{"formula": "TaNi2Ga", "sg": "Fm-3m, cubic", "case": "(110) face, 10.4 Å slab", "xc": "HSE06", "calculated Eg [eV]": 0.00}
{"formula": "Nb2GaC MAX phase", "sg": "P63/mmc", "case": "As substituting for Ga, 1 in 8", "xc": "PBEsol", "mean density of states in a window of roughly ±0.4 eV centred on EF [states/eV per atom]": 0.427}
{"formula": "LiAuH2", "sg": "R-3m", "xc": "PBEsol", "average volume per atom [Å3/atom]": 10.1}
{"formula": "Np2Pt2In", "sg": "P4/mbm, tetragonal", "case": "Hf-on-Np substitution (Hf_Np), 1 out of 12", "xc": "LDA", "remark": "not the ground state", "mean density of states in a window of roughly ±0.4 eV centred on EF [states/eV per atom]": 2.641, "spin polarization P close to the Fermi level [%]": 74.42, "M_tot per cell [Bohr magnetons]": 38.19, "largest local spin magnetic moment μ_spin [Bohr magnetons]": 3.410}
{"formula": "K6O2Se", "sg": "P-31m, trigonal", "xc": "HISS+SOC", "calculated Eg^dir [eV]": 2.511}
{"formula": "Ba2Pd3In", "sg": "R-3m, rhombohedral", "case": "neutral In antisite on the Ba site (In_Ba), cell size N_atoms = 24", "xc": "r²SCAN+SOC", "mean density of states in a window of roughly ±0.4 eV centred on EF [states/eV per atom]": 0.479}
{"formula": "T′-lanthanum cuprate", "xc": "EV93", "mean density of states in a window of roughly ±0.4 eV centred on EF [states/eV per atom]": 0.177}
{"formula": "CoZnSn", "case": "(100) thin film, around 10 Å in thickness, indices relative to the ordered structure's axes", "xc": "HSE06", "calculated Eg [eV]": 0.00}